| compound | space group | case | functional | ⁶⁹Ga quadrupole coupling constant [MHz] | Voronoi spin population of the atom [electrons] |
|---|---|---|---|---|---|
| wurtzite GaN | P63mc | B on Ga's site next to Mn on Ga's site, charge 0, spin 2, about C1 symmetry, nucleus: Ga with 4 N at 1.94 to 1.96 Å, 3.24 Å from the atom with the most spin | DD-PBE0 on HSE06 geometries | 3.11 | 0.010 |